Simulation summary

Ag$_2$CdSnSe$_2$S$_2$ [Pc, monoclinic] | r2SCAN+rVV10 | E$_f$: -0.42 eV atom⁻¹
CaMgGeO$_4$ olivine | r2SCAN+U | crystal density: 3.73 g/cm3 | E$_{hull}$ (compound itself excluded from the hull): 0 meV atom⁻¹
YZr$_3$N$_4$ [R$\bar{3}$m, rhombohedral], (01$\bar{1}$8) slab | RPBE | adsorption energy of intact N$_2$ (RPBE): -0.19 eV
BaIn$_6$Sn [P4/mmm, tetragonal], (100) slab | r2SCAN (remark: on the BaIn2Sn side of (100), next to Ba and In) | kinetic barrier to dissociation of surface-bound H$_2$ with the r2SCAN meta-GGA: 0.99 eV | dissociative adsorption barrier of gas-phase H$_2$ (r2SCAN): 0.908 eV | r²SCAN co-adsorption energy of adjacent H$_2$ fragments: 0.52 eV | r2SCAN saddle-point energy for H$_2$ dissociation: 0.91 eV
TlPd$_2$Se$_3$ [P$\bar{3}$m1, trigonal] | r2SCAN+rVV10 | magnetization M: 0.00 Bohr magnetons per atom
Sc$_3$TeS [P2$_1$/m, monoclinic], (20$\bar{3}$) slab | r2SCAN | surface formation energy: 0.90 J/m2
NbPd$_2$Te$_3$ [P2$_1$/m, monoclinic] | r2SCAN+rVV10 | particle elongation (Gibbs–Wulff construction): 1.17 | degree of flatness of the equilibrium particle shape: 2.79 | surface area fraction of the dominant form on the equilibrium crystal shape: 51 % | weighted surface energy γ̄ (Wulff shape): 0.41 J/m2 | energy of formation for a particle 5 nanometres in size: -0.369 eV atom⁻¹ | ECS sphericity: 0.74
HfIr2Zn [Fm-3m] | r2SCAN | magnetization M: 0.00 Bohr magnetons per atom
Tm$_2$SnTe [I4$_1$/amd, tetragonal] | r2SCAN | energy cost of the most favourable interchange of two atoms of different species: 0.29 eV
V$_{16}$Si$_7$CO$_{56}$ [R$\bar{3}$, rhombohedral] | r2SCAN | E$_f$: -2.43 eV atom⁻¹
CdSnSbAs [Cc, monoclinic] | r2SCAN+rVV10 | V/N: 31.0 Å3/atom
rock-salt HgTe [Fm$\bar{3}$m, cubic] | r2SCAN+rVV10 | E$_f$: -0.07 eV atom⁻¹; vs observed: HgTe (F-43m): formation enthalpy = -33.9 kJ/mol, or -0.176 eV/atom (298 K)